Relaxed structures from a DFT study of interstitial H in a stack of amorphous SiO2 between TaN(001) electrodes with 4.0 more O per nm²

They can include metastable forms and reference structures, such as a clean host or a free molecule. Learned potentials proposed many of the starting structures, and made any amorphous part.

A periodic cell (HN65O104Si47Ta65), relaxed in r2SCAN:
282
Lattice="11.2093 0 0 0 11.2093 0 0.1542 0.5646 28.8184" pbc="T T T"
N 0.005 0.727 0.024
N 8.62 2.361 0.047
N 1.708 3.22 0.003
Ta 9.907 7.282 0.004
N 6 4.179 0.062
N 10.266 5.052 0.104
N 3.375 5.953 0.052
N 7.701 6.803 0.081
Ta 7.193 8.931 0.053
Ta 9.119 0.195 0.201
Ta 2.203 1.008 0.172
N 8.187 4.695 1.614
N 1.111 5.29 1.918
Ta 5.165 8.575 1.967
Ta 2.608 10.288 2.05
N 6.412 2.019 2.1
N 4.039 3.89 2.11
N 5.511 6.37 2.117
N 3.022 8.112 2.148
Ta 9.556 9.473 2.091
Ta 11.056 0.604 2.246
Ta 4.149 1.687 2.163
N 10.813 2.859 2.171
Ta 1.867 3.267 2.181
Ta 3.246 5.936 2.183
N 9.904 7.263 2.175
Ta 0.95 7.497 2.185
N 7.419 8.81 2.184
Ta 6.795 10.913 2.202
N 8.845 0.452 2.256
N 1.97 1.137 2.324
Ta 8.554 2.642 2.282
Ta 6.205 4.248 2.283
Ta 10.187 5.016 2.274
Ta 7.749 6.651 2.32
N 0.537 9.702 2.269
N 4.689 10.756 2.262
Ta 1.324 5.571 4.099
N 5.023 8.409 4.199
N 4.477 1.535 4.302
Ta 6.551 2.215 4.263
Ta 10.653 2.993 4.282
Ta 3.754 3.656 4.294
Ta 5.706 6.36 4.303
Ta 9.846 7.04 4.293
N 9.395 9.198 4.319
N 2.573 10.295 4.302
N 6.94 11.197 4.324
Ta 9.164 0.185 4.423
N 0.075 0.906 4.383
Ta 8.207 4.634 4.439
N 3.507 5.908 4.396
N 0.738 7.7 4.398
Ta 7.182 8.948 4.391
Ta 2.253 1.313 4.536
N 8.651 2.389 4.533
N 1.579 3.403 4.508
N 5.905 4.249 4.506
Ta 2.906 8.073 4.547
Ta 0.334 9.872 4.494
Ta 4.783 10.55 4.49
N 7.77 6.807 4.636
N 10.398 5.032 4.7
H 1.6 5.958 5.755
N 6.324 1.866 6.445
Ta 11.177 0.561 6.54
Ta 4.144 1.645 6.464
Ta 5.268 8.58 6.461
Ta 2.381 10.146 6.533
Ta 6.751 10.938 6.488
N 8.947 0.362 6.568
N 3.871 3.822 6.602
N 8.138 4.647 6.618
Ta 3.22 5.921 6.636
N 5.525 6.33 6.634
Ta 0.95 7.453 6.619
N 7.413 8.857 6.628
Ta 9.462 9.447 6.551
N 2.035 1.114 6.679
N 10.73 2.817 6.718
Ta 6.054 4.054 6.696
N 9.919 7.158 6.679
N 3.115 8.098 6.699
N 4.545 10.686 6.657
Ta 8.454 2.466 6.77
N 0.336 9.57 6.765
Ta 1.713 3.332 6.892
Ta 7.711 6.763 6.902
Ta 10.321 4.97 7.014
N 1.17 5.371 7.373
N 4.324 1.608 8.642
Ta 6.535 2.141 8.606
N 5.147 8.522 8.65
N 6.789 11.042 8.629
N 11.134 0.638 8.707
N 3.453 5.887 8.747
N 9.427 9.354 8.721
N 2.501 10.268 8.712
Ta 8.921 0.309 8.781
N 6.021 4.278 8.809
Ta 8.285 4.623 8.82
Ta 9.775 7.182 8.834
Ta 2.854 8.093 8.824
Ta 4.736 10.584 8.793
Ta 2.203 1.302 8.871
Ta 3.794 3.74 8.88
Ta 5.646 6.395 8.947
N 0.764 7.544 8.851
Ta 7.313 8.773 8.882
N 8.648 2.476 8.989
Ta 0.458 9.707 8.953
Ta 10.775 2.801 9.054
N 1.675 3.331 9.205
N 7.744 6.663 9.217
N 10.32 5.048 9.343
Ta 1.107 5.296 9.413
O 8.653 11.342 10.63
O 3.156 8.254 10.697
O 4.593 10.802 10.687
O 2.443 1.094 10.778
O 4.178 3.686 10.801
O 5.226 6.665 10.833
O 7.091 8.962 10.771
O 0.209 9.538 10.841
O 10.938 2.295 11.017
O 1.486 5.637 11.286
O 9.545 7.681 11.434
Si 3.644 0.49 11.663
O 6.738 3.199 11.654
Si 4.232 7.605 11.722
O 9.161 3.866 11.755
Si 5.121 3.13 11.974
Si 10.495 8.958 12.021
O 7.577 5.735 12.197
Si 8.512 11.212 12.218
O 4.602 1.632 12.317
Si 10.025 2.586 12.29
Si 6.645 9.149 12.307
Si 7.776 4.153 12.545
O 5.106 8.722 12.525
Si 8.527 6.975 12.607
O 8.926 1.448 12.747
O 9.594 10.107 12.677
O 7.049 10.682 12.706
Si 2.096 5.769 12.774
O 3.322 6.83 12.804
O 2.961 10.768 12.803
O 7.577 8.137 13.183
O 5.239 4.073 13.285
O 0.117 8.369 13.263
O 2.739 4.42 13.37
O 9.563 6.466 13.729
O 10.539 2.964 13.807
O 0.971 6.052 13.888
O 8.108 3.887 14.132
Si 11 7.069 14.185
Si 4.047 4.435 14.305
Si 2.516 10.786 14.327
O 1.047 11.478 14.739
Si 9.371 3.166 14.945
O 4.589 5.716 15.143
O 2.073 9.405 15.16
O 3.691 11.48 15.219
O 3.782 3.244 15.349
O 8.742 1.827 15.649
O 10.886 7.353 15.753
O 6.175 2.239 15.851
Si 1.004 10.389 15.996
O 10.046 3.965 16.209
Si 4.837 2.858 16.502
O 10.799 9.802 16.505
Si 7.452 1.573 16.582
Si 4.875 5.74 16.751
O 8.558 8.108 16.814
Si 10.181 8.301 16.846
O 7.106 11.207 16.804
Si 3.532 11.499 16.847
O 6.085 6.792 17.057
O 1.965 11.084 17.159
O 5.284 4.234 17.251
O 4.063 1.742 17.381
O 3.406 6.006 17.393
O 4.559 10.435 17.492
Si 10.811 3.658 17.619
O 1.029 4.484 17.651
Si 7.252 7.716 17.745
O 10.977 2.017 17.781
Si 6.109 10.575 17.942
O 7.594 2.256 18.072
Si 2.28 5.318 18.338
O 10.715 7.884 18.288
O 6.594 9.086 18.256
O 9.921 4.142 18.902
Si 0.498 1.276 19.047
O 1.976 1.885 19.008
O 1.692 6.592 19.131
O 7.807 6.959 19.052
O 6.206 11.573 19.218
O 3.087 4.267 19.285
O 0.525 10.887 19.358
Si 7.186 1.634 19.519
Si 0.318 7.315 19.555
Si 2.758 2.859 20.006
O 8.543 1.088 20.213
O 10.649 6.208 20.287
O 11.02 1.832 20.397
O 4.021 1.947 20.399
Si 9.82 4.846 20.365
O 6.413 2.66 20.546
O 0.601 8.541 20.541
Si 7.893 6.787 20.653
O 8.3 5.231 20.82
Si 0.486 10.117 20.807
O 7.73 10.053 21.115
O 1.818 3.232 21.286
O 6.621 7.545 21.43
Si 8.82 11.227 21.392
Si 5.19 2.071 21.492
O 8.95 7.776 21.472
O 10.287 10.559 21.488
Si 0.287 2.79 21.58
O 10.449 4.003 21.584
O 1.746 10.405 21.813
Si 7.688 8.698 21.986
O 5.972 0.862 22.254
O 8.522 0.725 22.832
O 4.294 2.647 22.758
O 0.213 1.96 22.943
Si 2.29 10.258 23.344
Si 7.07 1.053 23.448
O 7.646 9.239 23.499
O 3.517 11.337 23.526
O 2.835 8.806 23.859
Si 3.712 1.697 23.977
O 7.074 2.547 24.09
O 0.985 10.506 24.258
Si 0.709 2.231 24.443
O 2.277 1.96 24.635
O 6.61 11.305 24.646
O 0.717 3.824 24.67
O 8.542 7.534 24.915
Si 8.377 9.132 24.948
O 5.742 4.598 25.016
O 3.961 6.641 24.955
O 5.129 9.071 24.997
O 9.681 10.08 25.038
O 10.433 5.753 25.125
Si 3.731 8.253 25.104
O 4.73 2.067 25.175
Si 6.046 3.019 25.267
O 11.003 1.261 25.385
Si 11.095 10.827 25.379
Si 5.953 10.269 25.68
Si 0.244 4.758 25.87
Si 4.826 5.619 25.888
Si 9.338 6.598 25.92
O 7.369 9.539 26.239
O 3.118 8.534 26.604
O 8.395 5.526 26.682
O 1.263 5.676 26.749
O 6.652 2.754 26.76
O 5.698 6.613 26.842
O 0.388 10.368 26.828
O 5.112 11.05 26.778
O 10.799 3.695 26.922
O 3.991 4.609 26.863
O 10.043 7.638 26.931
Ta 8.239 4.922 28.474
Ta 3.2 8.703 28.517
N 5.315 8.952 28.513
Ta 1.406 6.006 28.648
N 2.686 10.717 28.623
Ta 6.569 2.596 28.674
Ta 5.808 6.933 28.729
N 9.49 9.902 28.684
Ta 4.909 11.07 28.734
N 4.463 2.112 28.754
Ta 10.93 3.484 28.812
Ta 3.94 4.273 28.772
N 1.048 8.152 28.789
Ta 0.462 10.275 28.753
N 7.057 11.692 28.808

A periodic cell (HN65O104Si47Ta65), relaxed in r2SCAN:
282
Lattice="11.2093 0 0 0 11.2093 0 0.1542 0.5646 28.8184" pbc="T T T"
N 0.004 0.725 0.025
N 8.622 2.359 0.048
N 1.709 3.217 0.002
Ta 9.908 7.279 0.003
N 5.998 4.178 0.061
N 10.266 5.049 0.104
N 3.375 5.952 0.053
N 7.7 6.801 0.082
Ta 7.194 8.93 0.055
Ta 9.119 0.191 0.2
Ta 2.202 1.005 0.171
N 8.187 4.693 1.613
N 1.111 5.29 1.917
Ta 5.165 8.572 1.967
Ta 2.609 10.287 2.049
N 6.413 2.016 2.099
N 4.039 3.887 2.108
N 5.512 6.367 2.118
N 3.022 8.11 2.147
Ta 9.556 9.471 2.091
Ta 11.056 0.603 2.247
Ta 4.149 1.685 2.163
N 10.813 2.859 2.171
Ta 1.867 3.267 2.18
Ta 3.247 5.934 2.185
N 9.905 7.261 2.176
Ta 0.951 7.496 2.185
N 7.42 8.807 2.185
Ta 6.796 10.911 2.201
N 8.846 0.45 2.256
N 1.97 1.137 2.323
Ta 8.554 2.64 2.282
Ta 6.205 4.245 2.283
Ta 10.184 5.016 2.275
Ta 7.75 6.648 2.322
N 0.538 9.701 2.269
N 4.691 10.754 2.261
Ta 1.324 5.57 4.099
N 5.021 8.41 4.198
N 4.48 1.534 4.3
Ta 6.552 2.214 4.262
Ta 10.653 2.991 4.284
Ta 3.755 3.654 4.295
Ta 5.704 6.364 4.306
Ta 9.846 7.039 4.296
N 9.395 9.194 4.318
N 2.573 10.293 4.302
N 6.941 11.194 4.324
Ta 9.165 0.179 4.423
N 0.075 0.905 4.384
Ta 8.208 4.632 4.44
N 3.506 5.907 4.398
N 0.739 7.698 4.397
Ta 7.182 8.946 4.391
Ta 2.255 1.312 4.534
N 8.652 2.386 4.533
N 1.58 3.4 4.51
N 5.904 4.25 4.505
Ta 2.905 8.073 4.549
Ta 0.333 9.87 4.493
Ta 4.782 10.549 4.492
N 7.769 6.804 4.637
N 10.4 5.03 4.699
H 1.6 5.953 5.756
N 6.325 1.865 6.445
Ta 11.181 0.562 6.541
Ta 4.147 1.641 6.461
Ta 5.268 8.578 6.46
Ta 2.38 10.146 6.533
Ta 6.752 10.937 6.488
N 8.952 0.36 6.57
N 3.867 3.818 6.605
N 8.138 4.649 6.62
Ta 3.22 5.92 6.637
N 5.524 6.328 6.635
Ta 0.949 7.451 6.619
N 7.412 8.858 6.628
Ta 9.462 9.443 6.552
N 2.038 1.116 6.677
N 10.729 2.817 6.718
Ta 6.055 4.052 6.694
N 9.918 7.156 6.68
N 3.114 8.098 6.701
N 4.546 10.683 6.658
Ta 8.454 2.466 6.771
N 0.335 9.569 6.764
Ta 1.708 3.332 6.9
Ta 7.711 6.765 6.904
Ta 10.322 4.969 7.015
N 1.17 5.372 7.375
N 4.324 1.609 8.64
Ta 6.538 2.138 8.605
N 5.15 8.521 8.649
N 6.79 11.04 8.631
N 11.134 0.638 8.707
N 9.428 9.356 8.72
N 2.5 10.267 8.712
Ta 8.917 0.314 8.785
N 6.02 4.276 8.805
Ta 8.286 4.617 8.819
N 3.452 5.884 8.75
Ta 9.773 7.182 8.836
N 0.766 7.545 8.85
Ta 2.856 8.091 8.825
Ta 4.734 10.584 8.794
Ta 2.202 1.301 8.872
Ta 3.793 3.74 8.883
Ta 5.645 6.394 8.949
Ta 7.317 8.771 8.883
N 8.653 2.475 8.992
Ta 0.459 9.705 8.954
Ta 10.781 2.8 9.057
N 1.679 3.332 9.215
N 7.742 6.659 9.216
N 10.322 5.047 9.342
Ta 1.111 5.296 9.415
O 8.659 11.339 10.634
O 3.161 8.258 10.697
O 4.591 10.8 10.688
O 2.442 1.093 10.78
O 4.184 3.681 10.8
O 5.226 6.664 10.834
O 7.095 8.96 10.772
O 0.211 9.536 10.842
O 10.941 2.296 11.021
O 1.478 5.648 11.289
O 9.546 7.677 11.431
Si 3.641 0.486 11.666
O 6.742 3.191 11.653
Si 4.233 7.606 11.723
O 9.163 3.862 11.76
Si 5.124 3.122 11.973
Si 10.498 8.952 12.021
O 7.577 5.731 12.193
Si 8.518 11.208 12.223
O 4.602 1.627 12.321
Si 10.029 2.584 12.296
Si 6.651 9.145 12.309
Si 7.776 4.148 12.545
O 5.111 8.721 12.527
Si 8.529 6.968 12.604
O 9.599 10.1 12.681
O 7.055 10.678 12.71
O 8.932 1.443 12.753
Si 2.095 5.774 12.775
O 3.319 6.837 12.805
O 2.957 10.764 12.806
O 7.582 8.132 13.182
O 5.245 4.066 13.282
O 0.12 8.359 13.261
O 2.745 4.421 13.354
O 9.569 6.455 13.722
O 10.539 2.966 13.814
O 0.98 6.048 13.903
O 8.105 3.886 14.133
Si 11.002 7.062 14.187
Si 4.049 4.435 14.295
Si 2.512 10.78 14.331
O 1.04 11.464 14.746
Si 9.368 3.17 14.949
O 4.591 5.718 15.127
O 2.078 9.398 15.168
O 3.685 11.482 15.218
O 3.78 3.247 15.342
O 8.74 1.832 15.655
O 6.17 2.234 15.85
O 10.876 7.347 15.754
Si 1.008 10.378 16.007
O 10.035 3.974 16.215
Si 4.834 2.862 16.497
O 10.81 9.785 16.532
Si 7.449 1.579 16.586
Si 4.871 5.746 16.734
O 8.546 8.113 16.808
O 7.114 11.212 16.814
Si 3.532 11.504 16.847
Si 10.172 8.289 16.854
O 6.071 6.807 17.04
O 5.284 4.242 17.238
O 1.968 11.083 17.164
O 4.057 1.75 17.378
O 3.399 6.008 17.369
O 4.564 10.443 17.489
Si 10.806 3.667 17.623
O 1.023 4.492 17.645
Si 7.24 7.721 17.736
O 10.972 2.026 17.784
Si 6.11 10.581 17.947
O 7.583 2.27 18.074
Si 2.275 5.33 18.323
O 10.671 7.841 18.3
O 6.592 9.091 18.264
O 9.927 4.152 18.914
Si 0.496 1.284 19.047
O 1.973 1.895 19.007
O 7.784 6.942 19.035
O 1.694 6.616 19.103
O 6.199 11.583 19.221
O 3.083 4.284 19.275
O 0.523 10.894 19.353
Si 7.179 1.646 19.521
Si 0.315 7.309 19.559
Si 2.752 2.879 19.999
O 8.542 1.098 20.205
O 10.702 6.182 20.33
O 11.022 1.832 20.401
O 4.017 1.971 20.398
Si 9.829 4.845 20.384
O 0.593 8.547 20.529
O 6.41 2.668 20.555
Si 7.889 6.793 20.637
O 8.31 5.244 20.822
Si 0.481 10.122 20.801
O 7.721 10.067 21.109
O 1.807 3.259 21.273
O 6.626 7.548 21.427
O 8.954 7.794 21.427
Si 8.817 11.236 21.385
Si 5.18 2.082 21.497
O 10.281 10.563 21.482
Si 0.288 2.79 21.585
O 10.425 3.981 21.606
O 1.741 10.404 21.809
Si 7.694 8.706 21.969
O 5.961 0.87 22.257
O 8.518 0.735 22.824
O 4.278 2.649 22.764
O 0.25 1.945 22.941
Si 2.284 10.257 23.341
Si 7.067 1.057 23.445
O 7.665 9.237 23.486
O 3.505 11.342 23.526
O 2.831 8.807 23.857
Si 3.707 1.698 23.988
O 7.076 2.55 24.091
O 0.978 10.504 24.255
Si 0.716 2.227 24.45
O 6.615 11.3 24.639
O 2.281 1.955 24.673
O 0.714 3.822 24.662
O 8.541 7.529 24.912
Si 8.378 9.128 24.942
O 5.742 4.598 25.016
O 3.962 6.642 24.953
O 5.126 9.075 24.986
O 9.68 10.077 25.04
O 10.434 5.751 25.125
Si 3.731 8.254 25.101
O 4.737 2.063 25.176
Si 6.049 3.02 25.268
O 10.996 1.26 25.382
Si 11.092 10.825 25.379
Si 5.955 10.268 25.675
Si 0.246 4.754 25.866
Si 4.826 5.62 25.887
Si 9.337 6.595 25.919
O 7.367 9.533 26.231
O 3.121 8.535 26.602
O 8.395 5.523 26.681
O 1.264 5.672 26.747
O 6.655 2.755 26.76
O 5.697 6.613 26.842
O 0.39 10.369 26.827
O 5.116 11.048 26.776
O 10.803 3.691 26.92
O 3.991 4.609 26.861
O 10.042 7.636 26.93
Ta 8.238 4.919 28.473
Ta 3.2 8.701 28.515
N 5.316 8.95 28.514
Ta 1.407 6.002 28.646
N 2.687 10.715 28.622
Ta 6.57 2.596 28.674
Ta 5.808 6.931 28.728
N 9.491 9.898 28.683
Ta 4.911 11.069 28.733
N 4.463 2.112 28.754
Ta 10.932 3.483 28.812
Ta 3.939 4.271 28.77
N 1.048 8.15 28.788
Ta 0.462 10.273 28.752
N 7.058 11.69 28.807
